Simulation summary

Q: What does transition-state theory on r²SCAN+rVV10 give for tris(cyclopentadienyl)lanthanum adsorbed on a-SiO2 (4.1 OH/nm²) (1.45 nm² slab cell, gas phase at 10 Pa) (remark: not checked against measurements; one patch of a glass that a learned potential made; the slab has a lower form)?
A: The log10(equilibrium coverage) of the molecularly adsorbed species at 250 °C, as a fraction of sites and with reactions neglected is -0.6.